r²SCAN molecular dynamics predicts that the recoil ejection of Si(OH) from the surface of Si(111), with one OH on each top Si atom (T = 0 K, supercell area 1.15 nm², one trajectory following a 7.871 eV outward normal recoil of the whole Si(OH) species, with its Si atom 2.15 Å deeper than the topmost atom and 3 Si–Si bonds to the surface) has a z(8.8 fs) − z(0) for Si(OH) of 0.500 Å, a z(19.3 fs) − z(0) for Si(OH) of 1.03 Å, a z(31.3 fs) − z(0) for Si(OH) of 1.50 Å, a z(47.8 fs) − z(0) for Si(OH) of 2.01 Å, a z(67.3 fs) − z(0) for Si(OH) of 2.52 Å and a z(88.3 fs) − z(0) for Si(OH) of 3.00 Å.